DFT results

HfO2 (hafnium oxide) (#29), Sc_Hf-Ta_Hf associate, charge +1, spin 1/2, about C1 symmetry, nucleus: Hf with 7 O at 2.03 to 2.26 Å, 2.24 Å from the atom with the most spin by HSE06 (remark: the electron may be partly the host's own; the isotropic part lacks core polarization) → isotropic ¹⁷⁷Hf hyperfine coupling a -14.9 MHz, axial ¹⁷⁷Hf hyperfine coupling b (A∥ = a + 2b) 0.30 MHz
zircon-type hafnium silicate, Ti_Hf defect, charge +1, spin 1/2, about C1 symmetry, nucleus: Hf with 8 O at 2.06 to 2.32 Å, 2.13 Å from the atom with the most spin by r²SCAN on HSE06 geometries (remark: the isotropic part lacks core polarization) → isotropic ¹⁷⁷Hf hyperfine coupling a -16.1 MHz, axial ¹⁷⁷Hf hyperfine coupling b (A∥ = a + 2b) -0.58 MHz
ordered Hf0.5Zr0.5O2 (#7), La_Hf-V_O associate, polar orthorhombic phase, Hf and Zr in alternate (001) planes, charge -2, spin 1/2, on the O site with 2 Hf and 1 Zr at a mean 2.11 Å, about C1 symmetry, nucleus: Hf with 6 O at 2.06 to 2.27 Å, 3.36 Å from the atom with the most spin by HSE06 (remark: hardly checked against measurements for such a metal; the isotropic part lacks core polarization) → isotropic ¹⁷⁷Hf hyperfine coupling a -24.8 MHz, axial ¹⁷⁷Hf hyperfine coupling b (A∥ = a + 2b) 2.39 MHz